crystal; symmetry; system; functional; result
Co₂CuNb₃; #164; -; optB88-vdW; atomic volume 14.6 Å³ per atom
ZnIr2Sn2; P-3m1; on the lattice of MgIr2Sn2; GGA-PBEsol; "DOS near E_F (about ±0.2 eV) 0.484 states/eV per atom; ħω_p (directional average) 5.141 eV; ω_p (basal plane) 5.620 eV; intraband plasma frequency ω_p (E ∥ c) 4.016 eV; orientation-averaged ρλ product 11.77 10⁻¹⁶ Ω m²; basal-plane resistivity scaling figure of merit (ρ_0λ) 9.699 10⁻¹⁶ Ω m²"
Heusler AlCo₂Ti; #225; -; SevenNet-l3i5 (machine-learned potential); wavenumber of the lowest-lying optical phonon at the Brillouin zone centre (negative if imaginary) 153.4 1/cm
MgS₆Sr₅; #12; uniaxial [010] strain of +1.2%; HSE; "lattice parameter a 7.224 angstrom; lattice parameter b 12.71 angstrom; length of lattice vector c 7.214 angstrom; calculated density 3.486 g/cm³; ⟨d_NN⟩ 2.867 angstrom; minimum first-shell distance around Mg 2.769 angstrom"